First-principles data

(041) LiSrPd4 surface (Cmmm, no. 65) by LDA => workfunction 3.74 eV
(110) B2 lanthanum monosulfide surface by r2SCAN => workfunction 1.75 eV [measured: LaS (phase not stated): work function = 3.73 eV (1500 K, thermionic emission)]
(111) RaPd2P2 surface (P4/mmm, no. 123) by r2SCAN => workfunction 3.83 eV
(112) ThNi2Si2 surface (I4/mmm, no. 139), spin-restricted by PBE => workfunction 4.06 eV